* isolated neutral O–Pd diatomic system, putative electronic ground state: scalar-relativistic r2SCAN highest occupied orbital energy (0.2 Å apart) -5.74 eV, highest occupied orbital energy (0.25 Å apart) -5.14 eV, highest occupied orbital energy (0.3 Å apart) -4.52 eV, highest occupied orbital energy (0.35 Å apart) -4.72 eV, highest occupied orbital energy (0.4 Å apart) -4.79 eV, highest occupied orbital energy (0.45 Å apart) -4.62 eV